First-principles data

* awaruite (Ni₃Fe), (311) surface plane, 5.3 Å film: hybrid DFT (HSE06) (remark: doubtful: the run may have ended in a false, metastable or unconverged electronic or spin state) work function 4.26 eV
* (101̄0) HfRh₃Ge₂ surface (P6₃/mmc), 3.7 Å film: r2SCAN+SOC work function 4.59 eV
* Fe3Al2 (Fdd2), (010) surface, 6.1 Å film: DFT (r2SCAN) (remark: doubtful: the cells may differ in a second way, such as a distortion that only some of them made, so their differences needn't come from the stated change) work function 4.56 eV
* (112̄0) Sc₂ZrO surface (P6₃/mmc), 4.7 Å film: hybrid DFT (HSE06) work function 3.13 eV
* (100) CeFe₂P₂ surface (I4/mmm), 7.6 Å film: DFT (PBEsol) work function 4.14 eV
* (112̄0) V₂AlN surface (P6₃/mmc), 5.7 Å film: hybrid DFT (HSE06) work function 3.76 eV
* (112̄0) InSnSb surface (P3m1), 8.6 Å film: hybrid DFT (HSE06) work function 4.20 eV
* (101̄0) Y₃NiCu₂Al₃ surface (P6̄2m), 12.0 Å film: HSEsol work function 2.95 eV
* (100) LaSnSe surface (P4/nmm), 12.5 Å film: BEEF-vdW work function 4.08 eV
* (001) CoCu₃Sn₆ surface (P2₁/c), 4.6 Å film: DFT (PBEsol) work function 4.33 eV
* La3Cu2Zn7 (C2/m), (100) surface, 4.4 Å film: r2SCAN+SOC work function 3.16 eV
* (100) Hf₂Ti₂BiSb surface (I4mm), 5.9 Å film: hybrid DFT (HSE06) (remark: doubtful: the cells may differ in a second way, such as a distortion that only some of them made, so their differences needn't come from the stated change) work function 3.92 eV
* (100) BaMgAg surface (I4/mmm), 11.8 Å film: DFT (r2SCAN) work function 2.83 eV
* Mg3La3Pd2In (P-62m), (10-10) surface, 13.0 Å film: r2SCAN+SOC work function 2.77 eV
* ordered GaP₀.₅Sb₀.₅, (010) thin film, about 7 Å thick ({11-20} on the underlying hexagonal axes), with In for the outermost Ga: hybrid DFT (HSE06) work function 4.24 eV
* (010) Ca₃Al₂Si₂ surface (Immm), 11.1 Å film: BLYP work function 2.26 eV
* (112̄0) Co₃Pd₂Ni₃ surface (R3m), 3.8 Å film: DFT (PBEsol) work function 4.66 eV
* TaNbCrRu, (110) thin film, about 11 Å thick, with V for the outermost Cr: DFT (PBEsol) work function 4.64 eV
* (101̄0) Y₃Ag₂Al surface (P3̄m1), 13.1 Å film: hybrid DFT (HSE06) work function 2.90 eV
* Y3RhNi (P21/m), (010) surface, 7.9 Å film: DFT (r2SCAN) work function 3.00 eV
* (110) Au₂Al surface (Cmc2₁), 9.6 Å film: GAM work function 4.41 eV
* (110) Ba₃Ga₂ surface (C2/c), 6.1 Å film: hybrid DFT (HSE06) work function 2.17 eV
* (101) MgV₂Ir₃ surface (P4/mmm), 8.2 Å film: HISS work function 4.30 eV
* CaAuAs, (112̄0) thin film, about 11 Å thick (on the ordered crystal's own axes), with Sb for the outermost As: DFT (r2SCAN) work function 3.79 eV
* FeCo2Pt5Ni2 (P4/mmm), (110) surface, 5.7 Å film: DFT (PBEsol) work function 5.29 eV
* (001) CaPd₂Sb surface (Pnma), 9.1 Å film: hybrid DFT (HSE06) work function 4.03 eV
* (010) Ti₂NbMo₃ surface (Amm2), 6.5 Å film: r2SCAN+SOC work function 4.47 eV
* (001) V surface (Pm3̄n), 6.5 Å film: r2SCAN+D3(BJ)-ATM work function 4.34 eV [experimental value: V (Im-3m): work function = 4.1 eV]
* (112̄0) ordered InP₀.₅As₀.₅ surface (P6̄m2), 7.7 Å film: DFT (PBEsol) work function 5.38 eV
* (101) Cr₂Rh₃Zn surface (P4/mmm), 11.3 Å film: DFT (r2SCAN) (remark: doubtful) work function 4.07 eV
* Ti3InAl2 (P4/mmm), (101) surface, 8.4 Å film: DFT (PBEsol) work function 3.90 eV
* (010) NbRhNi surface (Amm2), 5.4 Å film: HSEsol (remark: doubtful: the cell's symmetry or starting geometry may have kept it from a lower structure) work function 4.52 eV